DFT results

| Crystal | Space group | Theory | Volume [Å3/atom] |
|---|---|---|---|
| AgCu₂H₃Pd₄ | I4mm, tetragonal | r2SCAN+rVV10 | 11 |